MnNi₄ (space group R-3m, #166) by PBEsol -> E_form 0.02 eV/atom
Li₃AgMn₂F₁₂ (space group P-3, #147) by PBE+U -> E_form -2.67 eV/atom